monoclinic HfO2 (P21/c), S on O's site next to Si on Hf's site, charge +1, spin 1/2, on the O site with 4 Hf at a mean 2.20 Å, about C1 symmetry, nucleus: S with 1 Si at 2.18 Å, 1 O at 2.35 Å and 3 Hf at 2.57 to 2.76 Å, part of the defect and with the most spin by PBEsol on HSE06 geometries (remark: this charge is never the stable one) → spin-up minus spin-down electron count in the atom's Voronoi cell 0.447 electrons